Within r²SCAN, Cd2Be2STe3 (space group P3m1) is found to have a volume of 26.5 Å³ per atom. Nb4InB2P (space group P-6m2, no. 187) was studied in PBEsol, where its volume equals 15.0 Å³ per atom. Within PBEsol, Ni2In-type MnCoGe (uniaxial strain ε = -3% along [11-20]) is found to have a volume of 11.6 Å³ per atom. Within r2SCAN+D3(BJ), BiInSb2S6 (space group Cm, no. 8) is found to have a volume of 24.5 Å³ per atom. Within vdW-DF2, CdCu2Zn4 (space group I4/mmm) is found to have a volume of 17.6 Å³ per atom. Within PET-OMat-S (machine-learned potential), GaAl2As3 (space group P3m1, no. 156) ((11-20) in-plane biaxial strain of +0.8%) is found to have a volume of 23.9 Å³ per atom. In7P2As3Sb2 (space group R3m, no. 160) was studied in PBEsol, where its volume equals 29.1 Å³ per atom. Within PET-OMAD-S (machine-learned potential), BaIr (space group P63/mmc) is found to have a volume of 29.2 Å³ per atom.